Calculated properties

[PET-OMat-S (machine-learned potential)] orthorhombic TaTi3Si4 [Pmm2] (remark: without LO-TO splitting): top zone-centre optical mode = 403 cm⁻¹
[r2SCAN] orthorhombic MgFeO4 [Pnc2], cell parameters taken from MgRuO4: lowest optical-branch frequency at the BZ center (negative for an imaginary mode) = -64.31 cm⁻¹
[HSE06] TaMo4 [I4/m], +3.6% biaxial strain in the (001) plane: lowest optical-branch frequency at the BZ center (negative for an imaginary mode) = 143.8 cm⁻¹
[HSE06] orthorhombic BaSr2CaS4 [Cmmm]: formation energy from the elements = -2.28 eV/atom